Calculated properties

crystal  symmetry  method  formation energy [eV/atom]
BaZn2Bi2  #139  MACE-MPA-0 (machine-learned potential)  -0.4
Zr4CdC2As  #187  DFT (r2SCAN)  -0.9